Calculated properties

Formula, Space group, Functional, Theoretical band gap [eV]
Co3 Ru3 Ta1 W1, P4mm, TM, 0.00